Simulation summary

| formula | space group | system | method | remark | result |
|---|---|---|---|---|---|
| tetragonal AgAlSiO4 | I-4 | Ge-for-Al substitution (Ge(Al)), 1 in 5 | r2SCAN | - | lattice parameter along the a axis 5.039 angstrom; lattice parameter c 7.622 angstrom; mean distance between the dopant and its 4 nearest neighbours 1.765 angstrom; ΔV/V (per-atom volumes) 1.960 % |
| orthorhombic In2Ga3PAs4 | Imm2 | - | HSEsol | - | effective mass of electrons 0.05 mₑ |
| tetragonal RbO8 | P4/mmm | - | r²SCAN+D3(BJ) | - | lattice parameter along the a axis 5.063 angstrom; lattice parameter c 5.409 angstrom |
| orthorhombic Cu2ZnGeTe2Se2 | Fmm2 | - | HSE06 | doubtful: it includes the strain energy of another functional's geometry | formation enthalpy -0.37 eV per atom |
| half-Heusler TiPtGe | F-43m | Ru substituting for Ti, 1 in 8 | r2SCAN | - | lattice parameter along the a axis 5.956 angstrom; mean distance between the dopant and its 4 nearest neighbours 2.624 angstrom; ΔV/V (per-atom volumes) 0.450 % |
| monoclinic ordered Ge0.3125Si0.6875 | Cm | - | HSE06 | - | calculated largest gap near EF 1.086 eV; calculated energy gap between occupied and unoccupied states 1.086 eV |
| tetragonal Co2NiB | I-4 | (100) surface, 8.4 Å film | HISS | - | vacuum work function 4.41 eV |
| BaPbOsO6 | C2 | - | r2SCAN | - | lattice parameter along the a axis 5.688 angstrom; b lattice parameter 9.845 angstrom; lattice parameter c 5.454 angstrom; density 6.859 g/cm³; average distance from each atom to its closest neighbor 2.023 angstrom; average distance from Pb to its 6 nearest neighbors 2.323 angstrom |
| monoclinic CaSc2Zn9 | C2/m | (100) surface, 12.8 Å film | r²SCAN+D3(BJ) | - | surface formation energy 1.56 J m⁻² |
| Ti4FeRh | P4/mmm | (110) surface, 8.5 Å film | r²SCAN+rVV10 | - | surface formation energy 2.45 J m⁻² |
| tetragonal BaInP | P4/nmm | - | r²SCAN+SOC | - | mean density of states in a window of roughly ±0.2 eV centred on EF 0.213 states/eV per atom |
| tetragonal VAu8 | I4/mmm | - | PBEsol | not the ground state; without LO-TO splitting | maximum zone-center phonon frequency (no LO-TO splitting) 186 1/cm |